formula & case & method & remark & A_iso(¹⁷⁷Hf) [MHz] & dipolar ¹⁷⁷Hf hyperfine coupling constant T (A∥ = a_iso + 2T) [MHz] \\
\hline
baddeleyite-type hafnium dioxide & Si_Hf-Sr_Hf, charge -1, spin 1/2, about C1 symmetry, nucleus: Hf with 7 O at 2.01 to 2.33 Å, 2.1 Å from the atom with the most spin & HSE06 hybrid DFT & this charge is never the stable one; the isotropic part lacks core polarization & -11.0 & 0.63 \\